DFT results

According to r2SCAN meta-GGA, YPdCuGa₂ in No. 119 has a volume of 17.7 Å³/atom.

According to r2SCAN+rVV10, Na₂CuHgCl₆ in No. 1 has an electron density of states mass of 12 m_e, an effective density of conduction states at 300 K of 1.1e+21 per cm³, a distance to the next conduction band of its spin of 1.50 eV, a hole mass of 9.1 m_e, a hole density of states mass of 9.0 m_e and an effective density of valence states at 300 K of 6.8e+20 per cm³.

According to r2SCAN meta-GGA, RuRh₄Ga₅ in No. 123 has a plasma frequency of 4.33 eV, a rms Fermi velocity of 6.33 ×10⁵ m/s, a resistivity times mean free path of 19.6 ×10⁻¹⁶ Ω m², a lowest plasma frequency of 3.97 eV, a highest plasma frequency of 4.51 eV and a resistivity times mean free path along best axis of 18.0 ×10⁻¹⁶ Ω m².

According to r2SCAN meta-GGA, SrPdCd₂ in No. 63 has a quadrupole coupling size (Pd) of 117 MHz, a highest NQR line (Pd) of 34.3 MHz, a field gradient Vzz (Cd) of -3.91 ×10²¹ V/m² and a field gradient's asymmetry (Cd) of 0.59.

According to r2SCAN meta-GGA, SrAg₂InS₄ in No. 121 has an absorption of a small sphere in water (400 to 700 nm) of 6.3 μm²/μm³ and an absorption of a small sphere in water (700 to 1350 nm) of 7.3 μm²/μm³.

At the r2SCAN meta-GGA level, TiCr in No. 194 shows an energy of formation of 0.16 eV/atom.

At the r2SCAN+U+rVV10 level, KMnICl₂ in No. 11 shows an energy above hull of 62 meV/atom, a density of 3.05 g/cm³ and a formation energy with spin-orbit coupling of -1.607 eV/atom.

According to r2SCAN+rVV10, Au₄In₂Bi₃ in No. 12 has an absorption of a small sphere in water (400 to 700 nm) of 12 μm²/μm³ and an absorption of a small sphere in water (700 to 1350 nm) of 2.8 μm²/μm³.

According to r2SCAN meta-GGA, Rb₃AgHg₂F₉ in No. 164 has a states at the Fermi level of 0.13 per eV per atom.

At the r2SCAN meta-GGA level, HfTiFe2Ir2Al2 in P-4m2 shows an electrons per atom (filled shells, Ir 5d) of 8.0, a band centre from the valence band top (filled shells, Ir 5d) of -3.67 eV, an electrons per atom (filled shells, Al 3p) of 2.4 and a band centre from the valence band top (filled shells, Al 3p) of -3.76 eV.

According to r2SCAN meta-GGA, FePd₆Au in No. 123 has a plasma frequency of 5.44 eV, a rms Fermi velocity of 4.68 ×10⁵ m/s, a resistivity times mean free path of 10.1 ×10⁻¹⁶ Ω m², a lowest plasma frequency of 5.29 eV, a highest plasma frequency of 5.51 eV and a resistivity times mean free path along best axis of 9.73 ×10⁻¹⁶ Ω m².

At the r2SCAN meta-GGA level, Zr₂Pd₂Cu₂InGa in No. 115 shows a states at the Fermi level of 0.35 per eV per atom.

At the r2SCAN+U level, Na₃Mg₂FeO₆ in No. 12 shows a magnetisation of 0.28 T.

At the HSE06 hybrid DFT level, TiFeRuSi in No. 216 shows a theoretical band gap of 1.37 eV.

At the r2SCAN+U level, Cu2VO3(AsO4) in Cm shows a field gradient Vzz (Cu) of 20.2 ×10²¹ V/m², a field gradient's asymmetry (Cu) of 0.42, a quadrupole coupling size (Cu) of 107 MHz, a highest NQR line (Cu) of 55.2 MHz, a field gradient Vzz (V) of 4.27 ×10²¹ V/m² and a field gradient's asymmetry (V) of 0.10.

According to r2SCAN+rVV10, Cs₅LiSb₂ in No. 194 has a nearest neighbours (Li–Sb) of 2.62 Å, a nearest neighbours (Cs–Li) of 3.78 Å and a nearest neighbours (Cs–Sb) of 3.79 Å.